First-principles data

r2SCAN+rVV10 predicts that Sr2MgBi2 [Cmc21, no. 36] has a mean on site force constant (Sr) of 57 N/m, a mean on site force constant (Mg) of 63 N/m and a mean on site force constant (Bi) of 75 N/m.

r2SCAN predicts that SrCa2N2 [P-3m1] has a mean on site force constant (Sr) of 77 N/m, a mean on site force constant (Ca) of 131 N/m and a mean on site force constant (N) of 99 N/m.

r2SCAN predicts that perovskite-type LaRh3B has a mean on site force constant (La) of 128 N/m, a mean on site force constant (Rh) of 127 N/m and a mean on site force constant (B) of 166 N/m.

r2SCAN+U gives Sr3PbNiO6 [R-3c, no. 167] a mean on site force constant (Sr) of 118 N/m, a mean on site force constant (Pb) of 316 N/m, a mean on site force constant (Ni) of 221 N/m and a mean on site force constant (O) of 130 N/m.

r2SCAN gives La6UO12 [R-3, no. 148] a mean on site force constant (La) of 197 N/m, a mean on site force constant (U) of 622 N/m and a mean on site force constant (O) of 131 N/m.

r2SCAN+rVV10 predicts that TcBr3 [Pmmn] has a mean on site force constant (Tc) of 248 N/m and a mean on site force constant (Br) of 96 N/m.

r2SCAN predicts that Ba(O2)2 [P21/c] has a mean on site force constant (Ba) of 91 N/m and a mean on site force constant (O) of 251 N/m.

r2SCAN+U+rVV10 gives V2Te2O7F2 [P-1, no. 2] a mean on site force constant (V) of 522 N/m, a mean on site force constant (Te) of 409 N/m, a mean on site force constant (O) of 250 N/m and a mean on site force constant (F) of 125 N/m.